Calculated properties

HSE gives the (010) surface plane of AuSn (Pnma) (10.7 Å thick film) (remark: doubtful: it includes the strain energy of another functional's geometry) a surface energy of 0.61 J/m².

r²SCAN predicts that the (010) surface of KNa2P (Pmmn) (16.0 Å film) has a surface energy of 0.34 J/m².

GGA-PBEsol predicts that the (100) surface plane of YScNi<sub>2</sub>Zn (Imm2) (10.3 Å thick film) has a surface energy of 1.62 J/m².

r²SCAN predicts that the (110) surface plane of CrB-type YGe (3.9 Å thick film) has a surface energy of 1.66 J/m².

DFT-LDA gives the (010) surface plane of Sc<sub>2</sub>Te<sub>3</sub> (scandium(III) telluride) (P2<sub>1</sub>/m) (4.1 Å thick film) (remark: doubtful: it includes the strain energy of another functional's geometry) a surface energy of 0.53 J/m².

r²SCAN gives the (10-10) surface plane of Ti<sub>2</sub>Rh<sub>3</sub>Cu (P-3m1) (11.1 Å thick film) a surface energy of 2.43 J/m².

SevenNet-l3i5 (machine-learned potential) gives the (110) surface plane of Ru<sub>4</sub>RhAl<sub>5</sub> (P4/m) (9.4 Å thick film) a surface energy of 2.48 J/m².

HSE gives the (100) surface plane of Ta<sub>2</sub>AuAl (I4/mmm) (7.8 Å thick film) (remark: doubtful: it includes the strain energy of another functional's geometry) a surface energy of 2.36 J/m².

SevenNet-0 (machine-learned potential) predicts that the (101) surface plane of CuAl<sub>5</sub> (P4/mmm) (13.6 Å thick film) has a surface energy of 0.67 J/m².

PBEsol+SOC gives the (010) surface plane of ordered Sn<sub>0.4</sub>Ge<sub>0.6</sub>S<sub>0.4</sub>Se<sub>0.6</sub> (Cm) (7.9 Å thick film) (remark: doubtful: it includes the strain energy of another functional's geometry) a surface energy of 0.28 J/m².

r2SCAN+D3(BJ)-ATM+SOC predicts that the (11-20) surface plane of RbMgRhCl<sub>6</sub> (P312) (9.4 Å thick film) (remark: doubtful: it includes the strain energy of another functional's geometry) has a surface energy of 0.44 J/m².

PET-OMat-S (machine-learned potential) gives the (100) surface plane of MgZn<sub>2</sub>S<sub>2</sub>Te (Imm2) (8.0 Å thick film) a surface energy of 0.26 J/m².

r²SCAN predicts that the (101) surface plane of Sc<sub>4</sub>RuZn (P4/mmm) (12.4 Å thick film) has a surface energy of 1.61 J/m².

HSE gives the (100) surface of Na2AgAsS4 (I-4) (10.5 Å film) a surface energy of 0.16 J/m².

r²SCAN gives the (10-10) surface plane of YbNiAl (P-62m) (17.1 Å thick film) (remark: doubtful) a surface energy of 1.39 J/m².

GGA-PBEsol gives the (010) surface plane of CaTa<sub>2</sub>O<sub>6</sub> (calcium metatantalate) (C2/m) (7.6 Å thick film) a surface energy of 0.97 J/m².

GGA-PBEsol gives the (100) surface plane of Ti<sub>4</sub>Al (Imma) (8.8 Å thick film) a surface energy of 2.06 J/m².

HSE predicts that the (100) surface plane of KLi<sub>2</sub>F<sub>3</sub> (I4/mmm) (5.6 Å thick film) has a surface energy of 0.42 J/m².

r²SCAN gives the (001) surface of Ba2PdGa2 (C2/m) (10.6 Å film) (remark: doubtful: it includes the strain energy of another functional's geometry) a surface energy of 0.55 J/m².

MACE-MPA-0 (machine-learned potential) predicts that the (100) surface of K2CdSnS4 (C2) (17.7 Å film) has a surface energy of 0.23 J/m².

r²SCAN predicts that the (010) surface plane of ordered Hf<sub>0.5</sub>Ti<sub>0.5</sub>WO<sub>4</sub> (Imm2) (10.2 Å thick film) has a surface energy of 1.03 J/m².

HISS gives the (11-20) surface of KScS2 (R-3m) (5.7 Å film) (remark: doubtful: it includes the strain energy of another functional's geometry) a surface energy of 0.75 J/m².

r2SCAN+SOC gives the (100) surface plane of Ti<sub>3</sub>SnC (P4/mbm) (5.9 Å thick film) a surface energy of 2.16 J/m².

DFT-LDA gives the (11-20) surface plane of Cr<sub>4</sub>ZnC<sub>2</sub>P (P-6m2) (5.7 Å thick film) (remark: doubtful: it includes the strain energy of another functional's geometry) a surface energy of 2.71 J/m².

GGA-PBEsol gives the (010) surface of V3Cr (Immm) (8.3 Å film) a surface energy of 2.87 J/m².

HSE predicts that the (10-10) surface plane of Hf<sub>2</sub>TiAl<sub>3</sub> (P6<sub>3</sub>/mmc) (13.9 Å thick film) (remark: doubtful: it includes the strain energy of another functional's geometry) has a surface energy of 1.81 J/m².

HSE predicts that the (100) surface plane of Hf<sub>2</sub>CoGe<sub>2</sub> (P4/mbm) (9.3 Å thick film) (remark: doubtful: it includes the strain energy of another functional's geometry) has a surface energy of 1.80 J/m².

r2SCAN+SOC gives the (11-20) surface plane of MgIr<sub>2</sub>Zn<sub>6</sub> (R-3m) (14.6 Å thick film) (remark: doubtful: it includes the strain energy of another functional's geometry) a surface energy of 1.16 J/m².

HSE predicts that the (001) surface plane of Sc<sub>2</sub>InN<sub>3</sub> (P4/nmm) (13.6 Å thick film) has a surface energy of 0.88 J/m².

SevenNet-l3i5 (machine-learned potential) predicts that the (100) surface plane of Mg<sub>3</sub>PdIn (C2/m) (10.2 Å thick film) has a surface energy of 0.51 J/m².

HSE predicts that the (100) surface plane of Pt<sub>5</sub>Cu<sub>4</sub> (I4/mmm) (12.1 Å thick film) (remark: doubtful: it includes the strain energy of another functional's geometry) has a surface energy of 1.66 J/m².

EAM (force field) predicts that the (100) surface plane of Mg<sub>4</sub>PdAl (I422) (10.1 Å thick film) has a surface energy of 0.63 J/m².